clean (100) surface of TiN, reaction ZrCp(NMe2)3 → C11H22N3Zr* + H* (by C-H scission, with the H going to the surface's N; ZrCp(NMe2)3 = (cyclopentadienyl)tris(dimethylamido)zirconium), lateral cell area: 1.16 nm² by r2SCAN+rVV10 (remark: crowded by its periodic images) -> transition-state Bader charge of the reacting Ti atom 1.87 e, transition-state Bader charge of the reacting N atom -1.72 e, transition-state Bader charge of the reacting C atom -0.06 e, transition-state Bader charge of the reacting H atom 0.36 e